Relaxed structures from a DFT study of Zr on Mo's site beside an adatom of H in free-standing monolayer 2H-MoTe2

They can include metastable forms and reference structures, such as a clean host or a free molecule. Learned potentials proposed many of the starting structures, and made any amorphous part.

A slab (HMo35Te72Zr, charge +2, net moment 1 μB), relaxed in r2SCAN+rVV10:
109
Lattice="21.2375 0 0 -10.6187 18.3922 0 0 0 20" pbc="T T F"
Te 7.078 2.04 8.13
Te 10.62 2.04 8.106
Te 14.156 2.035 8.113
Te 0.007 2.15 8.106
Te -1.778 5.144 8.099
Te 1.782 5.139 8.111
Te 5.312 5.1 8.128
Te 8.85 5.1 8.117
Te 12.39 5.103 8.118
Te 15.929 5.102 8.116
Te -3.547 8.176 8.117
Te 0.002 8.174 8.126
Te 3.544 8.173 8.115
Te 7.082 8.166 8.11
Te 10.622 8.167 8.117
Te 14.154 8.165 8.104
Te -5.307 11.228 8.116
Te -1.77 11.234 8.107
Te 1.763 11.236 8.107
Te 5.305 11.224 8.114
Te 8.85 11.23 8.122
Te 12.385 11.233 8.127
Te -7.065 14.279 8.131
Te -3.54 14.299 8.132
Te -0.001 14.294 8.107
Te 3.531 14.29 8.119
Te 7.055 14.271 8.114
Te -8.742 17.309 8.098
Te 5.267 17.348 8.095
Te 8.76 17.308 8.112
Te -5.274 17.359 8.121
Te -1.763 17.363 8.115
Te 1.759 17.364 8.115
Te 3.525 2.023 8.173
Te 17.711 2.031 8.157
Te 10.624 14.31 8.157
Mo 10.614 0.005 9.912
Mo 5.311 3.061 9.936
Mo 8.862 3.053 9.917
Mo 12.387 3.052 9.912
Mo 15.912 3.063 9.919
Mo -1.783 3.164 9.935
Mo 1.792 3.156 9.95
Mo -3.539 6.133 9.917
Mo -0.002 6.123 9.924
Mo 3.542 6.138 9.922
Mo 7.083 6.133 9.917
Mo 10.617 6.124 9.912
Mo 14.165 6.133 9.912
Mo -1.775 9.201 9.913
Mo 1.779 9.205 9.913
Mo 5.314 9.184 9.914
Mo 8.846 9.184 9.915
Mo 12.399 9.185 9.916
Mo 15.911 9.186 9.913
Mo -3.533 12.243 9.916
Mo 3.531 12.241 9.912
Mo 7.069 12.243 9.919
Mo 10.613 12.25 9.931
Mo 14.169 12.236 9.926
Mo -0.005 12.255 9.911
Mo -5.309 15.327 9.934
Mo -1.753 15.319 9.915
Mo 1.758 15.317 9.911
Mo 5.298 15.321 9.919
Mo 8.798 15.255 9.94
Mo 6.983 18.344 9.931
Mo -3.518 18.383 9.926
Mo 3.534 18.38 9.914
Mo -8.806 15.274 9.96
Zr -10.579 18.381 9.971
Mo -6.995 18.351 9.962
Te 3.542 2.043 11.731
Te 7.096 2.043 11.721
Te 10.625 2.039 11.72
Te 14.149 2.034 11.716
Te 17.694 2.037 11.701
Te 5.319 5.115 11.721
Te 8.854 5.103 11.712
Te 12.39 5.102 11.705
Te 15.923 5.107 11.715
Te -3.548 8.181 11.71
Te 0.002 8.187 11.707
Te 3.545 8.184 11.717
Te 7.082 8.168 11.719
Te 10.621 8.163 11.71
Te 14.156 8.162 11.722
Te -5.297 11.216 11.719
Te -1.766 11.234 11.718
Te 1.762 11.238 11.716
Te 5.299 11.222 11.715
Te 8.84 11.219 11.72
Te 12.388 11.218 11.72
Te -7.035 14.242 11.749
Te -3.522 14.289 11.712
Te 0.003 14.292 11.717
Te 3.523 14.287 11.708
Te 7.035 14.257 11.737
Te 10.61 14.285 11.734
Te 5.246 17.345 11.746
Te -1.746 17.359 11.719
Te 1.757 17.362 11.707
Te -0.001 2.236 11.797
Te -1.789 5.169 11.752
Te 1.788 5.172 11.752
Te 8.705 17.282 11.774
Te -5.225 17.351 11.759
H 0.451 0.015 11.905
Te -8.624 17.236 11.854

A slab (HMo35Te72Zr, charge +2, net moment 1 μB), relaxed in r2SCAN+rVV10:
109
Lattice="21.2375 0 0 -10.6187 18.3922 0 0 0 20" pbc="T T F"
Te 7.081 2.044 8.13
Te 10.622 2.045 8.105
Te 14.163 2.041 8.117
Te 0.008 2.144 8.111
Te 1.786 5.137 8.122
Te 5.317 5.106 8.125
Te 8.855 5.105 8.118
Te 12.393 5.105 8.118
Te 15.933 5.11 8.112
Te -1.773 5.15 8.097
Te -3.54 8.181 8.117
Te 0.007 8.184 8.119
Te 3.549 8.18 8.115
Te 7.086 8.169 8.111
Te 10.625 8.172 8.12
Te 14.16 8.169 8.107
Te -5.302 11.232 8.12
Te -1.763 11.241 8.108
Te 1.768 11.241 8.107
Te 5.311 11.23 8.116
Te 8.857 11.237 8.131
Te 12.39 11.237 8.13
Te -7.052 14.274 8.12
Te -3.536 14.303 8.134
Te 0.001 14.302 8.109
Te 3.538 14.298 8.129
Te 7.055 14.272 8.105
Te -8.745 17.3 8.102
Te 8.757 17.303 8.11
Te -5.285 17.366 8.139
Te -1.761 17.368 8.115
Te 1.761 17.371 8.116
Te 5.271 17.352 8.094
Te 3.537 2.031 8.155
Te 17.715 2.032 8.156
Te 10.627 14.322 8.174
Mo 10.617 0.013 9.913
Mo 1.806 3.126 9.943
Mo 5.312 3.068 9.933
Mo 8.863 3.058 9.917
Mo 12.388 3.053 9.912
Mo 15.923 3.075 9.918
Mo -1.775 3.165 9.932
Mo -3.535 6.135 9.914
Mo -0.005 6.141 9.92
Mo 3.552 6.146 9.921
Mo 7.088 6.134 9.917
Mo 10.623 6.129 9.913
Mo 14.168 6.133 9.912
Mo -1.767 9.206 9.912
Mo 1.781 9.208 9.913
Mo 5.321 9.191 9.915
Mo 8.846 9.186 9.918
Mo 12.404 9.188 9.918
Mo 15.92 9.19 9.914
Mo -7.065 12.245 9.929
Mo -3.525 12.247 9.918
Mo 3.534 12.241 9.914
Mo 0.002 12.263 9.912
Mo 7.072 12.255 9.923
Mo 10.625 12.256 9.937
Mo 8.773 15.249 9.948
Mo -5.312 15.315 9.937
Mo -1.753 15.326 9.918
Mo 1.759 15.325 9.913
Mo 5.319 15.328 9.923
Mo 6.978 18.348 9.933
Mo -3.51 18.39 9.928
Mo 3.538 18.382 9.916
Mo -8.769 15.265 9.964
Zr -10.589 18.362 9.973
Mo -7.021 18.385 9.965
Te 7.096 2.05 11.721
Te 10.627 2.046 11.722
Te 14.156 2.043 11.712
Te 17.701 2.043 11.7
Te 3.552 2.058 11.743
Te 5.322 5.121 11.721
Te 8.859 5.107 11.712
Te 12.394 5.105 11.706
Te 15.93 5.115 11.716
Te -1.782 5.17 11.746
Te 1.788 5.163 11.733
Te -3.539 8.183 11.709
Te 0.006 8.193 11.711
Te 3.548 8.188 11.717
Te 7.084 8.169 11.722
Te 10.625 8.166 11.712
Te 14.163 8.164 11.72
Te -5.29 11.219 11.719
Te -1.758 11.238 11.719
Te 1.766 11.241 11.718
Te 5.302 11.225 11.717
Te 8.846 11.224 11.72
Te 12.396 11.22 11.725
Te -3.517 14.292 11.715
Te 0.006 14.299 11.719
Te 3.528 14.293 11.704
Te 10.616 14.298 11.73
Te -5.236 17.359 11.747
Te -1.744 17.365 11.722
Te 1.759 17.37 11.71
Te 0.001 2.205 11.779
Te -7.022 14.235 11.766
Te 7.03 14.253 11.757
Te 8.678 17.269 11.792
Te 5.246 17.35 11.753
Te -8.619 17.235 11.858
H -10.386 17.991 11.906

A slab (HMo35Te72Zr, charge +2, net moment 3 μB), relaxed in r2SCAN+rVV10:
109
Lattice="21.2375 0 0 -10.6187 18.3922 0 0 0 20" pbc="T T F"
Te 7.079 2.046 8.138
Te 14.157 2.05 8.119
Te 10.623 2.051 8.114
Te 0.013 2.158 8.114
Te 1.788 5.149 8.119
Te 5.313 5.109 8.136
Te 8.855 5.114 8.126
Te 12.396 5.112 8.111
Te 15.93 5.116 8.12
Te -1.775 5.162 8.098
Te -3.541 8.186 8.118
Te 0.004 8.187 8.131
Te 3.548 8.189 8.121
Te 7.087 8.176 8.109
Te 10.624 8.176 8.127
Te 14.161 8.177 8.115
Te -5.308 11.24 8.125
Te -1.767 11.245 8.119
Te 1.768 11.246 8.109
Te 5.307 11.235 8.12
Te 8.856 11.244 8.129
Te 12.393 11.247 8.134
Te -7.063 14.296 8.128
Te -3.542 14.312 8.147
Te 0.002 14.307 8.117
Te 3.534 14.304 8.126
Te 7.06 14.281 8.114
Te 10.626 14.32 8.149
Te -8.724 17.316 8.101
Te 8.767 17.318 8.12
Te -5.275 17.37 8.115
Te -1.76 17.378 8.125
Te 1.764 17.374 8.112
Te 5.263 17.358 8.094
Te 3.531 2.037 8.158
Te 17.713 2.04 8.156
Mo 10.63 0.011 9.918
Mo 5.304 3.062 9.939
Mo 8.86 3.066 9.922
Mo 12.387 3.074 9.916
Mo 15.92 3.076 9.92
Mo -1.779 3.183 9.931
Mo 1.81 3.151 9.95
Mo -3.538 6.146 9.921
Mo 0.002 6.136 9.927
Mo 7.084 6.147 9.922
Mo 10.636 6.126 9.918
Mo 14.158 6.138 9.917
Mo 3.547 6.157 9.926
Mo -5.31 9.195 9.92
Mo -1.775 9.208 9.919
Mo 1.779 9.218 9.919
Mo 5.327 9.192 9.918
Mo 8.842 9.196 9.92
Mo 12.401 9.198 9.921
Mo -7.064 12.267 9.932
Mo -3.536 12.252 9.924
Mo 0.007 12.264 9.918
Mo 3.53 12.254 9.916
Mo 7.071 12.255 9.922
Mo 10.623 12.272 9.934
Mo -1.753 15.336 9.923
Mo 1.762 15.336 9.916
Mo 5.308 15.333 9.921
Mo 8.809 15.259 9.939
Mo -5.32 15.35 9.943
Mo 6.978 18.347 9.928
Mo -3.533 18.381 9.931
Mo 3.528 18.39 9.916
Mo -8.807 15.265 9.962
Zr -10.55 18.381 9.963
Mo -6.969 18.386 9.965
Te 7.095 2.05 11.722
Te 14.154 2.049 11.714
Te 17.701 2.044 11.696
Te 3.546 2.058 11.749
Te 10.629 2.051 11.721
Te 5.319 5.124 11.721
Te 8.86 5.117 11.714
Te 12.397 5.111 11.721
Te 15.925 5.117 11.717
Te 1.793 5.178 11.748
Te -3.541 8.187 11.721
Te 0.004 8.195 11.712
Te 3.55 8.199 11.721
Te 7.086 8.178 11.73
Te 10.623 8.173 11.712
Te 14.162 8.172 11.722
Te -5.298 11.227 11.725
Te -1.761 11.244 11.721
Te 1.769 11.248 11.726
Te 5.302 11.233 11.716
Te 8.846 11.235 11.72
Te 12.393 11.233 11.723
Te -3.523 14.302 11.714
Te 0.007 14.305 11.72
Te 3.53 14.302 11.709
Te 7.042 14.269 11.739
Te 10.608 14.298 11.744
Te -1.743 17.375 11.722
Te 1.765 17.374 11.72
Te 5.249 17.357 11.749
Te 0.007 2.237 11.791
Te -1.784 5.176 11.755
Te -7.036 14.258 11.766
Te 8.718 17.296 11.764
Te -5.226 17.366 11.78
H 0.548 0.016 11.906
Te -8.593 17.235 11.87

A slab (HMo35Te72Zr, charge +2, net moment 1 μB), relaxed in r2SCAN+rVV10:
109
Lattice="21.2375 0 0 -10.6187 18.3922 0 0 0 20" pbc="T T F"
Te 0.01 2.207 7.439
Te -8.699 17.291 7.439
Te 3.527 2.032 7.524
Te 7.083 2.038 7.495
Te 10.617 2.045 7.484
Te 14.15 2.038 7.513
Te 17.696 2.06 7.512
Te 5.311 5.108 7.495
Te 8.847 5.103 7.497
Te 12.384 5.105 7.499
Te 15.919 5.113 7.501
Te -1.784 5.164 7.475
Te 1.785 5.173 7.456
Te -3.547 8.183 7.494
Te 0.002 8.188 7.504
Te 3.548 8.184 7.496
Te 7.083 8.165 7.484
Te 10.617 8.165 7.498
Te 14.153 8.167 7.484
Te -5.302 11.222 7.494
Te -1.761 11.24 7.489
Te 1.771 11.243 7.487
Te 5.308 11.223 7.5
Te 8.844 11.228 7.512
Te 12.392 11.223 7.5
Te -7.034 14.259 7.475
Te -3.523 14.294 7.504
Te 0.007 14.298 7.487
Te 3.542 14.302 7.525
Te 7.043 14.256 7.465
Te 10.635 14.288 7.511
Te -5.242 17.345 7.455
Te -1.753 17.366 7.496
Te 1.758 17.371 7.5
Te 5.253 17.357 7.465
Te 8.762 17.316 7.588
Mo 10.619 0.015 9.295
Mo 17.504 0.02 9.318
Zr 0.155 0.086 9.296
Mo 5.312 3.062 9.292
Mo 8.855 3.053 9.293
Mo 12.373 3.058 9.298
Mo 15.923 3.073 9.303
Mo -1.802 3.171 9.3
Mo 1.797 3.203 9.295
Mo -3.541 6.142 9.296
Mo 0.008 6.125 9.294
Mo 3.533 6.136 9.292
Mo 7.075 6.135 9.292
Mo 10.615 6.124 9.294
Mo 14.154 6.139 9.295
Mo -1.777 9.206 9.292
Mo 1.779 9.212 9.293
Mo 5.327 9.182 9.295
Mo 8.839 9.179 9.297
Mo 12.397 9.182 9.295
Mo 15.914 9.183 9.293
Mo -7.067 12.247 9.295
Mo -3.531 12.244 9.292
Mo 3.539 12.237 9.298
Mo 10.626 12.247 9.303
Mo 0.007 12.261 9.293
Mo 7.061 12.262 9.307
Mo 8.774 15.143 9.317
Mo -8.77 15.239 9.299
Mo -5.306 15.33 9.293
Mo -1.748 15.32 9.293
Mo 1.752 15.332 9.299
Mo 5.343 15.342 9.307
Mo -6.942 18.34 9.295
Mo -3.534 18.377 9.292
Mo 3.535 18.369 9.307
Te 8.751 17.309 10.914
Te 3.53 2.033 11.063
Te 7.082 2.038 11.088
Te 10.612 2.046 11.105
Te 14.142 2.045 11.093
Te 17.693 2.083 11.1
Te 5.31 5.108 11.088
Te 8.846 5.103 11.088
Te 12.382 5.108 11.092
Te 15.917 5.123 11.095
Te -1.781 5.171 11.118
Te 1.788 5.176 11.131
Te -3.546 8.186 11.093
Te 0.002 8.189 11.081
Te 3.546 8.181 11.09
Te 7.081 8.161 11.105
Te 10.619 8.163 11.091
Te 14.155 8.168 11.103
Te -5.299 11.221 11.093
Te -1.762 11.24 11.095
Te 1.767 11.24 11.102
Te 5.3 11.212 11.1
Te 8.846 11.218 11.092
Te 12.399 11.216 11.094
Te -7.028 14.257 11.117
Te -3.523 14.293 11.081
Te 0.002 14.296 11.102
Te 3.532 14.296 11.078
Te 10.655 14.274 11.1
Te -5.239 17.345 11.13
Te -1.757 17.366 11.09
Te 1.745 17.369 11.1
Te 0.016 2.216 11.156
Te 7.027 14.239 11.156
Te -8.688 17.291 11.155
Te 5.23 17.351 11.156
H 8.465 17.143 12.561

A slab (HMo35Te72Zr, net moment 1 μB), relaxed in r2SCAN+rVV10:
109
Lattice="21.2375 0 0 -10.6187 18.3922 0 0 0 20" pbc="T T F"
Te 7.082 2.043 8.126
Te 10.617 2.043 8.114
Te 14.16 2.039 8.115
Te 0.005 2.145 8.106
Te 1.783 5.135 8.13
Te 5.311 5.104 8.131
Te 8.851 5.108 8.116
Te 12.39 5.106 8.118
Te 15.931 5.108 8.113
Te -1.775 5.157 8.09
Te -3.541 8.182 8.116
Te 0.004 8.184 8.119
Te 3.544 8.183 8.11
Te 7.081 8.172 8.12
Te 10.619 8.172 8.117
Te 14.156 8.174 8.114
Te -5.304 11.236 8.117
Te -1.77 11.244 8.112
Te 1.767 11.24 8.115
Te 5.304 11.229 8.112
Te 8.854 11.239 8.132
Te 12.388 11.236 8.127
Te -7.071 14.286 8.143
Te -3.539 14.303 8.125
Te -0.004 14.302 8.113
Te 3.533 14.296 8.122
Te 7.061 14.277 8.129
Te -8.761 17.315 8.084
Te 5.265 17.349 8.092
Te 8.759 17.31 8.105
Te -5.296 17.372 8.149
Te -1.766 17.366 8.115
Te 1.761 17.366 8.117
Te 3.535 2.034 8.155
Te 17.722 2.03 8.165
Te 10.624 14.314 8.165
Mo 7.111 0.002 9.924
Mo 10.617 0 9.911
Mo 1.805 3.115 9.94
Mo 5.318 3.059 9.931
Mo 8.854 3.068 9.914
Mo 12.389 3.056 9.909
Mo 15.918 3.071 9.914
Mo -1.764 3.183 9.926
Mo -3.537 6.137 9.91
Mo -0.015 6.145 9.917
Mo 7.086 6.13 9.914
Mo 10.619 6.128 9.91
Mo 14.165 6.132 9.908
Mo 3.549 6.162 9.918
Mo -1.769 9.208 9.91
Mo 1.778 9.201 9.911
Mo 5.306 9.196 9.913
Mo 8.851 9.189 9.916
Mo 12.389 9.188 9.915
Mo 15.926 9.195 9.91
Mo 3.538 12.25 9.912
Mo 7.056 12.237 9.921
Mo 14.171 12.232 9.925
Mo -3.533 12.256 9.915
Mo -0.003 12.262 9.91
Mo 10.628 12.252 9.934
Mo -5.294 15.313 9.932
Mo -1.764 15.324 9.915
Mo 1.759 15.319 9.911
Mo 5.293 15.33 9.92
Mo 8.81 15.268 9.945
Mo 6.976 18.329 9.928
Mo 3.535 18.384 9.912
Mo -8.817 15.302 9.96
Zr -10.586 18.365 9.968
Mo -7.054 18.387 9.959
Te 7.097 2.048 11.719
Te 10.622 2.043 11.707
Te 14.155 2.042 11.707
Te 17.708 2.039 11.679
Te 3.551 2.059 11.735
Te 5.316 5.118 11.71
Te 8.855 5.11 11.71
Te 12.392 5.105 11.699
Te 15.928 5.112 11.707
Te -1.785 5.176 11.745
Te 1.785 5.16 11.719
Te -3.541 8.183 11.702
Te 0.002 8.192 11.706
Te 3.543 8.19 11.718
Te 7.08 8.171 11.708
Te 10.62 8.166 11.709
Te 14.16 8.169 11.707
Te -5.294 11.222 11.716
Te -1.765 11.241 11.711
Te 1.766 11.24 11.707
Te 5.296 11.225 11.718
Te 8.844 11.226 11.713
Te 12.394 11.219 11.721
Te -7.041 14.247 11.734
Te -3.522 14.293 11.718
Te 0 14.299 11.711
Te 3.524 14.293 11.706
Te 7.038 14.26 11.728
Te 10.613 14.288 11.732
Te 5.243 17.349 11.747
Te -5.248 17.366 11.728
Te -1.75 17.364 11.717
Te 1.759 17.366 11.704
Te -0.004 2.213 11.776
Te 8.688 17.281 11.784
Te -8.635 17.245 11.862
H -10.329 18.114 11.916

A slab (HMo35Te72Zr, net moment 1 μB), relaxed in r2SCAN+rVV10:
109
Lattice="21.2375 0 0 -10.6187 18.3922 0 0 0 20" pbc="T T F"
Te 7.082 2.041 8.118
Te 10.625 2.045 8.117
Te 14.16 2.045 8.128
Te -0.001 2.147 8.108
Te -1.778 5.136 8.133
Te 5.312 5.109 8.116
Te 8.852 5.108 8.121
Te 12.391 5.11 8.118
Te 15.931 5.105 8.133
Te 1.78 5.158 8.093
Te -3.539 8.185 8.112
Te 0.001 8.186 8.122
Te 3.546 8.183 8.119
Te 7.086 8.175 8.117
Te 10.623 8.173 8.12
Te 14.161 8.173 8.122
Te -5.299 11.231 8.114
Te -1.762 11.242 8.117
Te 1.774 11.245 8.114
Te 5.308 11.236 8.119
Te 8.854 11.237 8.129
Te 12.388 11.241 8.135
Te -7.056 14.279 8.131
Te -3.528 14.298 8.125
Te 0.009 14.303 8.115
Te 3.543 14.305 8.127
Te 7.075 14.287 8.145
Te -8.755 17.312 8.108
Te 8.766 17.316 8.086
Te -5.261 17.351 8.094
Te -1.757 17.368 8.12
Te 1.77 17.368 8.118
Te 3.521 2.031 8.169
Te 17.706 2.036 8.156
Te 10.618 14.316 8.168
Te 5.301 17.374 8.152
Mo 10.626 0.002 9.913
Mo 14.131 0.004 9.927
Mo -1.801 3.116 9.941
Mo 5.324 3.073 9.917
Mo 8.853 3.058 9.912
Mo 12.388 3.07 9.917
Mo 15.923 3.06 9.933
Mo 1.767 3.183 9.929
Mo 0.02 6.146 9.92
Mo 3.542 6.139 9.913
Mo 7.077 6.134 9.912
Mo 10.623 6.13 9.913
Mo 14.156 6.131 9.917
Mo -3.544 6.164 9.92
Mo -5.301 9.197 9.915
Mo -1.773 9.202 9.914
Mo 1.773 9.209 9.912
Mo 5.316 9.196 9.913
Mo 8.853 9.189 9.918
Mo 12.392 9.191 9.918
Mo -7.051 12.239 9.923
Mo 7.07 12.233 9.927
Mo -3.533 12.251 9.914
Mo 0.007 12.263 9.913
Mo 3.538 12.257 9.917
Mo 10.614 12.254 9.936
Mo -8.804 15.27 9.948
Mo -5.288 15.331 9.922
Mo -1.754 15.321 9.913
Mo 1.768 15.326 9.918
Mo 5.299 15.313 9.934
Mo -6.971 18.33 9.93
Mo -3.53 18.385 9.915
Mo 8.82 15.303 9.962
Mo 7.06 18.389 9.96
Zr 10.591 18.366 9.97
Te 3.534 2.04 11.682
Te 7.087 2.043 11.71
Te 10.62 2.045 11.71
Te 14.145 2.049 11.722
Te 17.691 2.06 11.737
Te 5.314 5.113 11.71
Te 8.85 5.107 11.702
Te 12.388 5.111 11.712
Te 15.926 5.119 11.712
Te -1.78 5.161 11.721
Te 1.789 5.176 11.747
Te -3.538 8.191 11.72
Te 0.003 8.194 11.708
Te 3.545 8.184 11.705
Te 7.082 8.17 11.71
Te 10.623 8.168 11.712
Te 14.163 8.173 11.71
Te -5.29 11.226 11.72
Te -1.761 11.242 11.709
Te 1.77 11.242 11.713
Te 5.298 11.223 11.718
Te 8.848 11.22 11.723
Te 12.399 11.228 11.715
Te 7.045 14.248 11.736
Te -7.032 14.261 11.73
Te -3.519 14.294 11.708
Te 0.005 14.3 11.713
Te 3.526 14.295 11.72
Te 10.628 14.29 11.734
Te -1.754 17.367 11.706
Te 1.755 17.365 11.719
Te 5.254 17.367 11.729
Te 0.007 2.212 11.778
Te -8.68 17.28 11.788
Te -5.237 17.35 11.751
Te 8.641 17.249 11.863
H 10.368 18.069 11.914

A slab (HMo35Te72Zr, net moment 1 μB), relaxed in r2SCAN+rVV10:
109
Lattice="21.2375 0 0 -10.6187 18.3922 0 0 0 20" pbc="T T F"
Te -0.007 2.153 8.118
Te -7.034 14.27 8.126
Te -8.755 17.316 8.136
Te 3.528 2.049 8.179
Te 7.076 2.046 8.166
Te 10.618 2.048 8.177
Te 14.157 2.041 8.199
Te -1.778 5.139 8.182
Te 1.78 5.134 8.174
Te 5.309 5.115 8.163
Te 8.846 5.111 8.161
Te 12.384 5.106 8.173
Te 15.925 5.104 8.192
Te -3.54 8.18 8.165
Te 0.001 8.187 8.162
Te 3.54 8.186 8.155
Te 7.076 8.175 8.162
Te 10.614 8.178 8.171
Te 14.155 8.17 8.163
Te -5.304 11.231 8.167
Te -1.766 11.24 8.155
Te 1.766 11.24 8.159
Te 5.303 11.237 8.179
Te 8.84 11.246 8.171
Te 12.386 11.243 8.164
Te -3.526 14.302 8.163
Te 0.002 14.304 8.17
Te 3.524 14.3 8.183
Te 7.031 14.28 8.168
Te 10.614 14.34 8.242
Te 8.741 17.33 8.207
Te -5.28 17.365 8.165
Te -1.762 17.37 8.152
Te 1.754 17.37 8.176
Te 17.707 2.03 8.268
Te 5.277 17.365 8.26
Mo 3.601 0.005 9.967
Mo 14.093 0.002 10.006
Zr 0.032 0.051 10.008
Mo -1.759 3.135 10.005
Mo 1.783 3.107 9.977
Mo 5.307 3.074 9.959
Mo 8.844 3.073 9.96
Mo 12.384 3.07 9.979
Mo 15.906 3.077 10.009
Mo 7.082 6.135 9.957
Mo 10.612 6.13 9.961
Mo 14.146 6.139 9.969
Mo -3.546 6.158 9.976
Mo 0.003 6.162 9.967
Mo 3.551 6.161 9.959
Mo -1.77 9.208 9.959
Mo 1.772 9.206 9.958
Mo 5.306 9.19 9.961
Mo 8.836 9.202 9.961
Mo 12.395 9.201 9.959
Mo 15.925 9.19 9.959
Mo 10.617 12.239 9.969
Mo -7.073 12.264 9.959
Mo -3.526 12.257 9.955
Mo -0.002 12.256 9.959
Mo 3.52 12.253 9.969
Mo 7.071 12.262 9.981
Mo -8.712 15.273 9.973
Mo -5.306 15.303 9.958
Mo -1.765 15.335 9.958
Mo 1.758 15.328 9.976
Mo 5.285 15.276 10.008
Mo 8.729 15.267 10.013
Mo -3.511 18.384 9.957
Mo -0.015 18.386 9.967
Mo 7.025 18.377 10.101
Te 7.076 2.045 11.749
Te 10.615 8.178 11.748
Te -5.301 11.234 11.748
Te -3.527 14.299 11.75
Te 10.65 14.305 11.729
Te 3.544 2.05 11.755
Te 10.6 2.048 11.758
Te 14.127 2.057 11.797
Te 17.712 2.178 11.801
Te 1.789 5.149 11.759
Te 5.312 5.116 11.753
Te 8.843 5.112 11.756
Te 12.374 5.12 11.764
Te 15.912 5.148 11.777
Te -1.764 5.181 11.782
Te -3.54 8.198 11.763
Te 0.003 8.198 11.758
Te 3.538 8.185 11.761
Te 7.076 8.171 11.757
Te 14.153 8.183 11.76
Te -1.769 11.242 11.759
Te 1.756 11.232 11.763
Te 5.295 11.221 11.759
Te 8.848 11.23 11.768
Te 12.397 11.236 11.759
Te 7.027 14.244 11.835
Te -7.017 14.261 11.8
Te -0.015 14.295 11.758
Te 3.492 14.266 11.785
Te -8.712 17.304 11.826
Te 5.142 17.292 11.807
Te -5.269 17.361 11.754
Te -1.774 17.366 11.767
Te 1.707 17.36 11.789
H 7.05 18.337 11.828
Te 0.023 2.176 11.878
Te 8.888 17.25 11.882

A slab (HMo35Te72Zr, charge +1, net moment 2 μB), relaxed in r2SCAN+rVV10:
109
Lattice="21.2375 0 0 -10.6187 18.3922 0 0 0 20" pbc="T T F"
Te 7.08 2.044 8.128
Te 10.619 2.044 8.109
Te 14.158 2.04 8.116
Te 0.005 2.15 8.107
Te 1.783 5.142 8.114
Te 5.313 5.106 8.125
Te 8.85 5.106 8.119
Te 12.389 5.106 8.119
Te 15.929 5.108 8.115
Te -1.777 5.152 8.096
Te -3.544 8.181 8.116
Te 0.003 8.182 8.123
Te 3.545 8.18 8.116
Te 7.083 8.17 8.115
Te 10.62 8.171 8.118
Te 14.156 8.171 8.11
Te -5.304 11.231 8.115
Te -1.768 11.241 8.11
Te 1.766 11.24 8.111
Te 5.306 11.229 8.115
Te 8.852 11.235 8.127
Te 12.387 11.235 8.128
Te -7.062 14.279 8.128
Te -3.538 14.302 8.131
Te -0.001 14.3 8.11
Te 3.534 14.297 8.124
Te 7.058 14.275 8.118
Te -8.749 17.309 8.094
Te 8.757 17.309 8.101
Te -5.283 17.364 8.129
Te -1.764 17.368 8.117
Te 1.761 17.368 8.117
Te 5.269 17.352 8.098
Te 3.532 2.032 8.164
Te 17.713 2.033 8.158
Te 10.623 14.316 8.171
Mo 10.616 0.008 9.912
Mo 1.793 3.145 9.94
Mo 5.317 3.07 9.931
Mo 8.859 3.06 9.916
Mo 12.386 3.055 9.911
Mo 15.917 3.071 9.917
Mo -1.779 3.17 9.929
Mo -3.538 6.138 9.913
Mo -0.004 6.135 9.92
Mo 3.545 6.146 9.92
Mo 7.082 6.132 9.916
Mo 10.619 6.129 9.912
Mo 14.164 6.134 9.911
Mo -1.772 9.205 9.912
Mo 1.777 9.205 9.913
Mo 5.314 9.192 9.914
Mo 8.848 9.188 9.917
Mo 12.395 9.186 9.916
Mo 15.92 9.191 9.912
Mo -7.064 12.239 9.924
Mo -3.533 12.248 9.915
Mo 3.534 12.247 9.913
Mo 7.066 12.244 9.921
Mo 10.619 12.248 9.933
Mo -0.002 12.262 9.911
Mo -5.306 15.321 9.932
Mo -1.757 15.324 9.916
Mo 1.758 15.321 9.912
Mo 5.303 15.325 9.921
Mo 8.791 15.269 9.946
Mo 6.986 18.344 9.931
Mo -3.518 18.388 9.925
Mo 3.534 18.385 9.914
Mo -8.792 15.281 9.959
Zr -10.595 18.366 9.967
Mo -7.017 18.367 9.957
Te 7.095 2.048 11.718
Te 10.623 2.044 11.716
Te 14.152 2.042 11.711
Te 17.699 2.042 11.693
Te 3.547 2.054 11.725
Te 5.317 5.119 11.718
Te 8.854 5.108 11.71
Te 12.391 5.106 11.703
Te 15.926 5.113 11.711
Te -1.786 5.171 11.744
Te 1.785 5.167 11.738
Te -3.544 8.183 11.707
Te 0.001 8.19 11.706
Te 3.544 8.187 11.715
Te 7.082 8.17 11.715
Te 10.621 8.167 11.711
Te 14.159 8.167 11.715
Te -5.294 11.219 11.717
Te -1.764 11.239 11.714
Te 1.764 11.241 11.713
Te 5.298 11.225 11.717
Te 8.842 11.223 11.719
Te 12.393 11.219 11.719
Te -7.032 14.241 11.747
Te -3.521 14.292 11.712
Te 0.002 14.298 11.715
Te 3.525 14.293 11.707
Te 7.035 14.256 11.74
Te 10.614 14.291 11.726
Te -5.237 17.357 11.746
Te -1.748 17.365 11.716
Te 1.758 17.367 11.707
Te 5.246 17.351 11.745
Te -0.003 2.215 11.776
Te -8.627 17.24 11.849
Te 8.685 17.278 11.789
H -10.343 18.114 11.906
